Calculated properties

Compound; System; Theory; Remark; Distance from Bi to C (the 4 nearest C) [Å]; Stretching force constant between Bi and C (the 4 nearest C) [eV/Å²]
cubic diamond (carbon); Bi_C defect, charge state +1; HSE06; from a small supercell, whose images affect the defect strongly; 1.91; 35.4
beta-carborundum; Bi_Si defect, charge state +1; PBEsol; from a small supercell, whose images affect the defect strongly; 2.14; 13.0